DFT results

r2SCAN+rVV10//rev-vdW-DF2 gives the reaction CCC* → C2* + C* on Ir(111) (remark: the same calculation in rev-vdW-DF2 missed its lab check) a transition-state energy relative to the adsorbed reactant of 1.03 eV. r²SCAN predicts that an O atom (bonded to 2 In, 1 Ga and 1 Zn; 2.77 Å from the defect) at an O vacancy (charge 0; the missing O was bonded to 3 In and 1 Zn; nearest metals In at 1.9 Å, In at 2.2 Å, Zn at 2.3 Å, In at 2.3 Å and Zn at 3.2 Å) in amorphous In-Ga-Zn oxide (In:Ga:Zn = 4:2:3) (remark: such values missed their lab check; a learned potential made the glass; it may ionize in a larger cell) has a ¹⁷O C_Q of 1.96 MHz and a quadrupole asymmetry parameter η of 0.14.